Within optB88-vdW//r2SCAN+rVV10, the reaction Hf(NMe2)4 → Hf(NMe2)3* + NMe2* (Hf(NMe2)4 = tetrakis(dimethylamido)hafnium) at a full inhibitor layer of trimethoxy(propyl)silane (bound by Si(nPr)(OMe)3 → SiC5H13O2* + CH2O* + ½ H2; 2.0 per nm²) on bare (110) face of tungsten (surface cell area 1.48 nm²) (remark: not checked against measurements; the inhibitors move aside, over an unknown barrier) is found to have an E_TS relative to the separated reactants of 0.72 eV, an activation barrier relative to the adsorbed state of 1.81 eV, a transition-state destabilization by the inhibitor (positive if raised), inhibited minus uninhibited surface at their respective best sites of 3.68 eV and a reaction energy to the adsorbed products, relative to the separated reactants of -0.20 eV. The reaction Si-O + CH3OH → Si-OCH3 + H-O of one molecule with one Si-O bond in amorphous SiO2 (at one 1.62 Å bond picked as typical, with the attacked Si bonded to 4 O, and the leaving O to 2 Si at an angle of 142° to the bond) was studied in PBE0-D3(BJ) on r2SCAN+rVV10 geometries (remark: barely checked against measurements; a learned potential made the glass; probably about 0.2 eV too low, to judge by coupled cluster on molecules), where its relative TS energy ΔE_TS (w.r.t. the gas-phase reactant and guest-free glass) equals 1.41 eV and its E_TS − E(lowest state of the molecule beside the bond) equals 1.87 eV.